DFT results

At the PBEsol ΔSCF on r²SCAN+rVV10 geometries level, a Sn atom (in a molecule with no bond to the surface; bonded to 4 N) of intact adsorbed Sn(NMe2)4 on α-cristobalite SiO2(101) with OSiMe3 and OH coverages of 2.4 and 2.4 nm⁻² (surface concentration Γ = 0.61 nm⁻²) (remark: not checked against measurements; one of several forms of this termination; at best metastable, as a reacted form is lower) shows a Sn 3d5/2 CLS relative to Sn with 4 N neighbors in gaseous Sn(N(CH3)2)4 of -0.32 eV. At the r²SCAN+rVV10 level, the reaction W-O + HF → W-F + H-O of one molecule with one W-O bond in amorphous WO3 (at one 1.94 Å bond picked as typical, with the attacked W bonded to 6 O, and the leaving O to 2 W at an angle of 121° to the bond) (remark: a learned potential made the glass; its cells are open ones, with large voids) shows a calculated gamma-point energy gap of the simulation cell before exposure to the molecule of 2.59 eV and a calculated HOMO–LUMO gap of the reactant-complex cell at Γ of 2.57 eV. At the harmonic transition-state theory on rev-vdW-DF2 level, the reaction Mo(CO)* → Mo* + CO* on Mo/Si-terminated tetragonal MoSi2(110) (remark: this method missed its lab check on barriers) shows a log10 kf(200 °C) in s⁻¹ of 12.1, a log10 kf(300 °C) in s⁻¹ of 12.2, a log10 kf(400 °C) in s⁻¹ of 12.3 and a log₁₀(k_−1/s⁻¹), reverse step, per site with θ = 1 for each reacting adsorbate, T = 300 °C of 11.1. According to LAK on r²SCAN geometries, GaAlAs2 (P-4m2) with a substitutional C concentration of 3.4×10²⁰/cm³ (3.12% of Ga lattice sites) (non-SOC calculation, ordered alloy host at its undoped r2SCAN lattice constants, periodic neutral impurity array) (remark: not checked against measurements) has a conduction valley offset ΔEΓ from the band edge (undoped host) of 0.144 eV and an Ec(0.94 of Γ→M) − E_CBM in the undoped host of 0.248 eV. According to r²SCAN with half a core hole, an O atom (neighbours Zn at 1.98 Å (which has 4 O), Zn at 1.99 Å (4 O), Zn at 2.00 Å (4 O), In at 2.08 Å (5 O); 2.38 Å from the defect) at an O vacancy (charge +2; the missing O was bonded to 2 In and 2 Zn; nearest metals In at 2.4 Å, Zn at 2.5 Å, Zn at 2.7 Å, In at 2.8 Å and Zn at 2.9 Å) in a-InZnO (In:Zn = 1:2) (1 eV smearing, energy calibration from the experimental ZnO peak position) (remark: such values missed their lab check; a learned potential made the glass; includes a lasting rearrangement of the glass) has a 5th peak energy in O K-XANES (of 6 peaks) of 543.4 eV and a 6th peak energy in O K-XANES (of 6 peaks) of 547.1 eV. According to r²SCAN+rVV10, Zr(NEtMe)4 adsorbed on bare β-Si3N4(0001) (0.67 intact molecules per nm²) (remark: partly dissociated, with a bond stretched by over 18%; the surface is metastable, as it has a lower form) has a shortest bond length between an Zr atom of the adsorbate and an N atom of the surface of 2.34 angstrom, a shortest bond length between an N atom of the adsorbate and an Si atom of the surface of 1.79 angstrom, a largest change in zirconium-nitrogen bond length on adsorption of 0.451 angstrom, a largest change in carbon-nitrogen bond length on adsorption of 0.058 angstrom and a largest change in carbon-hydrogen bond length on adsorption of -0.020 angstrom. At the r²SCAN+rVV10//rev-vdW-DF2 level, the reaction Ru(CH2CHCHCH2)(PhEt)* + O* → Ru(CH2CHCHCH)(PhEt)* + OH* on Ru(0001) precovered with 7.5 O per nm² (1.59 nm² cell, PhEt: ethylbenzene) (remark: the same calculation in rev-vdW-DF2 missed its lab check on clean surfaces' barriers; an adsorbate's ring lies on the surface, and has nearly left its metal; an adsorbed state may be short-lived; the barrier may be far too high, as the path may not begin at the reactant's lowest pose) shows an energy barrier measured from the isolated adsorbed reactants of 1.85 eV. At the DFT (PBEsol) level, Co_{i} migration in A-lanthana (path: the lowest for long-range travel within one plane, charge +1) (remark: the supercell may bias an open shell's anisotropy; not checked against measurements) shows a lowest eigenvalue of the saddle-point elastic dipole tensor relative to the orientation-averaged ground state (positive for lattice expansion) of 6.5 eV, an intermediate principal value of the saddle-point elastic dipole tensor relative to the orientation-averaged ground state (positive = expansive) of 9.0 eV and a largest principal value of the saddle-point elastic dipole tensor relative to the orientationally averaged ground-state dipole tensor (positive for lattice expansion) of 14.6 eV. According to HSE06-D3(BJ) on r²SCAN+rVV10 geometries, one H atom on a suspended h-BN monolayer with a six-atom vacancy formed by removing one ring (at its landing site) has a magnetic moment from the integrated net spin density of 1 Bohr magnetons and a calculated band gap at Γ for a periodic sheet of 66 atoms of 1.91 eV. According to DD-PBE0 on HSE06 geometries, a Ta_{Zr}-Va_{O} pair in m-zirconium dioxide (charge 0, spin 1/2, on the O site with 4 Zr at a mean 2.21 Å, about C1 symmetry, nucleus: Ta with 6 O at 2.03 to 2.22 Å, part of the defect and with the most spin) (remark: transition-metal guests' couplings missed their lab check; much of the isotropic part may be the PAW potential's error; the PAW potential made test molecules' isotropic parts too large; the orbital term is left out, and may be large; the isotropic part lacks core polarization) has a Fermi contact term of the ¹⁸¹Ta hyperfine coupling of -310 MHz. According to transition-state theory with Eckart tunneling on PW6B95-D3(BJ)//ωB97X-D3(BJ), the gas-phase ligand exchange W((CH3)3CN)2(N(CH3)2)2 + BH3 → WH((CH3)3CN)2(N(CH3)2) + BH2N(CH3)2 (remark: not checked against measurements; in ωB97M-V at 300 °C it's limited by collisions, so only an upper bound; overstated, as the saddle lies below the reactants) has a base-10 logarithm of the limiting high-pressure rate constant k∞ in cm³ molecule⁻¹ s⁻¹ at 100 °C of -9.2, a base-10 logarithm of the limiting high-pressure rate constant k∞ in cm³ molecule⁻¹ s⁻¹ at 200 °C of -9.2, a base-10 logarithm of the limiting high-pressure rate constant k∞ in cm³ molecule⁻¹ s⁻¹ at 300 °C of -9.1 and a base-10 logarithm of the limiting high-pressure rate constant k∞ in cm³ molecule⁻¹ s⁻¹ at 400 °C of -9.1. At the LAK on r²SCAN geometries level, a Zn atom (bonded to 4 O; 3.53 Å from the defect) at an O vacancy (charge 0; the missing O was bonded to 1 Ga and 3 Zn; nearest metals Ga at 1.6 Å, Zn at 1.7 Å, Zn at 2.6 Å, Zn at 2.8 Å and Ga at 3.2 Å) in amorphous Ga-Zn oxide (Ga:Zn = 1:5) (remark: such values missed their lab check; a learned potential made the glass) shows an electric quadrupole interaction constant C_Q(⁶⁷Zn) of 24.1 MHz. According to DFT (PBEsol), the band of the wag of H bonded to Mo and Si (one mode per cell) at the reacting site after the step SiH3(NiPr2) → SiH3* + NiPr2* on bare Mo(110) (1.1 nm² cell) (remark: such values missed their lab check in r2SCAN+rVV10; the product may have lower forms) has a harm. freq. of 296 cm^-1. At the r²SCAN with HSE06 band edges level, Sr_{Dy} in C-type dysprosia (Wyckoff site 8a, coordination number 6 with O ligands, mean distance 2.28 Å, each chemical potential equal to the energy per atom of the pure element) (remark: the guest's 4f shell is frozen; not checked against measurements) shows a formation energy ΔEf with the Fermi level at the center of the bandgap of 2.87 eV and a most stable charge state with the Fermi level at midgap of -1 e. At the RPBE//rev-vdW-DF2 level, the reaction SiH3CH3* → SiH2CH3* + H* on Si-terminated tetragonal WSi2(112) precovered with 6.4 Br per nm² (1.24 nm² cell) (remark: the layer has a lower arrangement that the search missed; the surface itself rearranges) shows an ETS relative to the gas-phase reactant of 1.79 eV. At the LAK on r²SCAN geometries level, an O atom (bonded to 2 Ga and 1 Zn; 3.98 Å from the defect) at an O vacancy (charge 0; the missing O was bonded to 2 Ga and 1 Zn; nearest metals Ga at 1.2 Å, Ga at 1.5 Å, Zn at 2.7 Å, Ga at 3.5 Å and Zn at 3.6 Å) in amorphous Ga-Zn oxide (Ga:Zn = 2:1) (remark: such values missed their lab check; a learned potential made the glass; includes a lasting rearrangement of the glass) shows an electric quadrupole coupling constant C_Q of the O-17 nucleus of 5.52 MHz.